First-principles data

Task: estimate the r2SCAN+rVV10 result for In₇Te₁₀ (R32) (at 600 K).
Answer: ω at 50% κph accumulation (100 nm grains) 14 cm^-1 and ω at 90% κph accumulation (100 nm grains) 47 cm^-1

Q: What does r2SCAN+rVV10 give for AlGaMgTe₂Se₂ (P1) (at 300 K)?
A: The ω at 50% κph accumulation (100 nm grains) is 44 cm^-1 and the ω at 90% κph accumulation (100 nm grains) is 89 cm^-1.

Task: estimate the r2SCAN+rVV10 result for Mg4MnTe5 (I-4) (at 300 K).
Answer: ω at 50% κph accumulation (100 nm grains) 45 cm^-1 and ω at 90% κph accumulation (100 nm grains) 83 cm^-1

Q: What does r2SCAN+rVV10 give for In2SnTe (I-42d) (at 600 K)?
A: The ω at 50% κph accumulation (100 nm grains) is 32 cm^-1 and the ω at 90% κph accumulation (100 nm grains) is 82 cm^-1.

Q: What does r2SCAN give for CuCeH₄ (Ama2) (at 300 K)?
A: The ω at 50% κph accumulation (100 nm grains) is 81 cm^-1 and the ω at 90% κph accumulation (100 nm grains) is 132 cm^-1.

Q: What does r2SCAN+rVV10 give for CsAs4O6I (P6/mmm) (at 600 K)?
A: The ω at 50% κph accumulation (100 nm grains) is 113 cm^-1 and the ω at 90% κph accumulation (100 nm grains) is 226 cm^-1.

Task: estimate the r2SCAN result for Ca₂P₂Se₆ (P2₁/c) (at 300 K).
Answer: ω at 50% κph accumulation (100 nm grains) 35 cm^-1 and ω at 90% κph accumulation (100 nm grains) 110 cm^-1

Task: estimate the r2SCAN+rVV10 result for MnY₂Se₄ (Fd-3m) (at 300 K).
Answer: ω at 50% κph accumulation (100 nm grains) 49 cm^-1 and ω at 90% κph accumulation (100 nm grains) 138 cm^-1